Simulation summary

crystal	space group	case	observed	theory	remark	result
FeNi2	P-3m1	-	-	EAM (force field)	-	arithmetic mean of the Voigt and Reuss shear moduli 63.41 GPa; VRH Young's modulus 167.4 GPa; C11 281.2 GPa; C12 108.4 GPa; C13 76.33 GPa; C33 307.6 GPa
cubic Kr	Fm-3m	-	Kr (solid, Fm-3m): electron mass 0.5 m_e (from Wannier series of methyl iodide impurity, impurity absorption spectra)	r2SCAN	-	average electron effective mass 0.52 m₀
MgCdSeTe	R3m	-	-	AM05	-	reciprocal of the direction-averaged inverse hole effective mass 0.263 m₀
PtHgF6	R-3	-1.6% uniaxial strain along [0001]	-	PBEsol	-	E_strain 0.324 meV per atom; tension-positive uniaxial stress -0.387 GPa
Pd2Pt4Ge3	Amm2	-	-	optB86b-vdW	-	density of states N(E) averaged over approximately EF ± 0.2 eV 0.236 states/eV per atom
tetragonal B7N4P3	I-4m2	+2% uniaxial strain along [100]	-	GFN1-xTB (tight binding)	-	average electron effective mass 1.96 m₀
monoclinic C20H28I2O4	P2_1/c	-	-	r2SCAN+D3(BJ)	without LO-TO splitting	highest-frequency Γ mode without LO–TO splitting 3197 cm⁻¹
trigonal NiTi	P31m	+2% uniaxial strain along [0001], other dimensions held	-	r2SCAN	-	magnetization M 0.17 μB per atom
trigonal Cu2Ga2Sn	P-3m1	-	-	PBEsol	-	bulk modulus B0 82 GPa
cubic Cr4CoRh	F-43m	-	-	HSE06	-	computed band gap Eg 0.00 eV
tetragonal CaMoO4	P4/nbm	-	CaMoO4 (I41/a): formation enthalpy -1546.8 kJ/mol (298 K)	HSE06	-	formation energy from the elements -2.54 eV/atom
Sc4MoIr3	I4/mmm	-	-	PET-OMat-S (machine-learned potential)	without LO-TO splitting	highest-frequency Γ mode without LO–TO splitting 300 cm⁻¹
rhombohedral Mg3HgZnSe5	R3m	-	-	HSE06	-	mass density 4.638 g/cm^3; avg. NN distance rNN 2.553 Å; a 4.205 Å; c 51.46 Å; average of the 4 shortest interatomic distances from the Se site 2.576 Å
tetragonal Y2Fe2O5	P4_2/m	-	-	PBEsol	-	density of states N(E) averaged over approximately EF ± 0.4 eV 0.381 states/eV per atom; spin polarisation near the Fermi level -95.97 %; arithmetic mean of the Voigt and Reuss shear moduli 68.37 GPa; VRH Young's modulus 180.9 GPa; C11 272.0 GPa; C12 120.2 GPa
tetragonal Mn2IrCo2PdGa2	P-4m2	+2.4% biaxial strain in the (001) plane, other dimensions held	-	r2SCAN	-	magnetization M 1.23 μB per atom
cubic Ba2ScRuO6	Fm-3m	-	-	MACE-MPA-0 (machine-learned potential)	not the ground state	formation energy from the elements -2.59 eV/atom